We ran PBEsol on BaMgIn2Ge (Imm2) and found that its a-axis lattice constant is 4.726 Å, its cell length b is 4.739 Å, its c-axis lattice parameter is 11.93 Å, its mass density is 5.767 g/cm^3 and its avg. NN distance rNN is 2.938 Å.
We ran r²SCAN on LaCuO2 (P63/mmc) (under biaxial strain of -0.5% in the (0001) plane) and found that its a-axis lattice constant is 3.824 Å, its c-axis lattice parameter is 11.35 Å, its mass density is 5.418 g/cm^3, its avg. NN distance rNN is 1.962 Å, its minimum first-shell coordination distance d_min of O is 1.804 Å and its longest O bond length in the first coordination shell is 1.804 Å.
We ran r²SCAN on CsNaPdH2 (I4mm) (under biaxial strain of -0.75% in the (001) plane) and found that its a-axis lattice constant is 3.909 Å, its c-axis lattice parameter is 14.54 Å, its mass density is 3.951 g/cm^3, its avg. NN distance rNN is 2.151 Å, its minimum first-shell coordination distance d_min of H is 1.664 Å and its longest H bond length in the first coordination shell is 1.681 Å.
We ran r²SCAN on Au3Cu5 (Cmmm) and found that its a-axis lattice constant is 7.475 Å, its cell length b is 7.721 Å, its c-axis lattice parameter is 3.833 Å, its mass density is 13.64 g/cm^3, its avg. NN distance rNN is 2.638 Å and its mean nearest-neighbour (NN) distance of gold for a coordination number of 12 is 2.704 Å.
When ordered AlAs0.2Sb0.8 (R3m) (+1% [1-100] uniaxial strain) is calculated with HSE06, the a-axis lattice constant is 4.324 Å, the c-axis lattice parameter is 52.55 Å, the mass density is 4.106 g/cm^3, the avg. NN distance rNN is 2.607 Å, the minimum first-shell coordination distance d_min of As is 2.472 Å and the longest As bond length in the first coordination shell is 2.596 Å.
We ran r²SCAN on Ag4CaSb2 (R-3m) and found that its a-axis lattice constant is 4.717 Å, its c-axis lattice parameter is 24.37 Å, its mass density is 7.585 g/cm^3 and its avg. NN distance rNN is 2.880 Å.
We ran r²SCAN on Sc2SbS (C2/m) and found that its a-axis lattice constant is 6.721 Å, its cell length b is 3.881 Å, its c-axis lattice parameter is 6.902 Å, its mass density is 4.754 g/cm^3, its avg. NN distance rNN is 2.718 Å and its mean nearest-neighbour (NN) distance of antimony for a coordination number of 6 is 2.892 Å.
We ran r²SCAN on Sr2Au3Si (Pmm2) and found that its a-axis lattice constant is 4.153 Å, its cell length b is 4.545 Å, its c-axis lattice parameter is 7.895 Å, its mass density is 8.852 g/cm^3 and its avg. NN distance rNN is 2.784 Å.
We ran r²SCAN on lanthanum dicarbide (Fmmm) and found that its a-axis lattice constant is 5.591 Å, its cell length b is 5.594 Å, its c-axis lattice parameter is 6.574 Å, its mass density is 5.263 g/cm^3, its avg. NN distance rNN is 1.739 Å and its mean nearest-neighbour (NN) distance of lanthanum for a coordination number of 10 is 2.824 Å. Experimentally, LaC2 (I4/mmm) has a density of 5.35 g/cm³ (293 K).
We ran r2SCAN+rVV10 on Ni4TeS3 (Pm) (+1.5% uniaxial strain along [100]) and found that its a-axis lattice constant is 6.354 Å, its cell length b is 3.603 Å, its c-axis lattice parameter is 6.387 Å, its mass density is 5.543 g/cm^3, its avg. NN distance rNN is 2.204 Å and its minimum first-shell coordination distance d_min of Te is 2.447 Å.
We ran r²SCAN on Li2HgSiS3Se (Cm) and found that its a-axis lattice constant is 7.907 Å, its cell length b is 7.826 Å, its c-axis lattice parameter is 6.767 Å, its mass density is 4.050 g/cm^3, its avg. NN distance rNN is 2.276 Å and its interaxial angle β in the conventional cell is 125.1 deg.
When elpasolite K2NaCuF6 is calculated with r²SCAN, the a-axis lattice constant is 8.187 Å, the mass density is 3.373 g/cm^3 and the avg. NN distance rNN is 2.122 Å. When it is measured, a = 8.203 Å (cubic elpasolite).